PBEsol gives the (100) face of PNbS4 [#82] (5.6 Å film) (remark: doubtful: the cells may differ in a second way, such as a distortion that only some of them made, so their differences needn't come from the stated change) an ionization energy of 6.1 eV.
PBEsol gives the (11-20) face of RuCoAl4 [#166] (8.1 Å film) a mean distance to the nearest neighbour of 2.408 Å, a distance between the film's outermost nuclei of 6.371 Å and a shortest distance between two atoms of 2.358 Å.
PBEsol predicts that As at the O position (As_{O}) (site 5 of 6) in TaNbO5 [#10] (10% As) (remark: doubtful) has a computed widest gap near the Fermi level of 0.400 eV.
PBEsol gives a neutral Si vacancy (site 1 of 2) in 6R-CaSi2 [R-3m] (24-atom cell, Ca-rich) a defect formation energy of 0.2 eV.
PBE gives cubic ScN a lattice constant a of 4.518 Å, a density of 4.248 g/cm³, a mean distance to the nearest neighbour of 2.259 Å and a mean distance from Sc to its 6 nearest neighbours of 2.259 Å. Experimentally, it has a = 4.505 Å (NaCl type) and a density of 4.2 g/cm³.
PBEsol predicts that the neutral Ti vacancy (V_{Ti}) in Hf2TiCN2 [#156] (24-atom cell, from the pure elements) has a defect formation energy of 5.2 eV.
PBE+D3(BJ) predicts that InAl5N6 [#157] has a computed widest gap near the Fermi level of 3.217 eV and a computed gap between filled and empty levels of 3.217 eV.
PET-OMat-S+D3(BJ) (machine-learned potential) predicts that Sc2InN3 [#164] has a volume of 12 Å³/atom.